DFT results

| formula | space group | system | method | ΔE relative to the P4/mmm ordered structure (67% unlike pairs) [meV atom⁻¹] |
|---|---|---|---|---|
| RuPtAl₂ | Cmcm | - | PET-MAD-S 1.6 (machine-learned potential) | 23.20 |
| MnFeGe₂ | P4/mmm | P4/mmm atomic arrangement with 33% mixed pairs | PET-OMat-S (machine-learned potential) | 6.539 |